First-principles data

TiSi2O6 (space group C2), (001) surface / DFT-r2SCAN / surface energy 0.62 J/m2
hexagonal Hf3Mo2Si3 (space group P63/mcm, hexagonal), (10-11) surface plane / DFT-r2SCAN / surface energy 2.40 J/m2
orthorhombic IrGe2 (space group Cmce, orthorhombic), (210) surface plane / DFT-r2SCAN / surface energy 1.22 J/m2
monoclinic Hf3TiGe7TcF32 (space group Cm, monoclinic), (010) surface plane / r2SCAN+rVV10 / surface energy 0.44 J/m2